Computed values

[PET-OMat-S (machine-learned potential)] Nb₄Ta₃Mo₂ [P3̄m1, no. 164], at p = 8 GPa: average volume per atom = 17.0 A^3/atom
[r2SCAN meta-GGA] Ru₃As [Pm3̄n, no. 223]: average volume per atom = 14.2 A^3/atom
[DFT (PBEsol)] Zr₈Ag₄Zn₃Hg [Immm, no. 71]: average volume per atom = 18.7 A^3/atom
[rev-vdW-DF2] GaAlP₂ [P6₃mc, no. 186]: average volume per atom = 19.9 A^3/atom